Simulation summary

BaSrRhGe in R3m was studied in DFT-PBEsol, where its lowest optical phonon at the zone centre (negative if imaginary) equals 58.81 cm⁻¹, its resistivity from phonons at 300 K (in the basal plane) equals 68.28 μΩ cm, its resistivity from phonons at 300 K (along c) equals 651.0 μΩ cm, its electron-phonon coupling constant λ equals 0.688 and its electrons' mean free path at 300 K equals 2.048 nm.